First-principles data

* KLi2Ba2F7 in I4/mmm: r2SCAN+rVV10 formation energy per atom -3.65 eV atom⁻¹